Computed values

- bismuth manganite (#9): r2SCAN+U net spin moment with SOC 3.99 μB per formula unit
- Tl2InPu3O12 (#5): r²SCAN net spin moment with SOC 2.79 μB per formula unit
- IrTa(PO4)3 (#1): r²SCAN net spin moment with SOC 0.13 μB per formula unit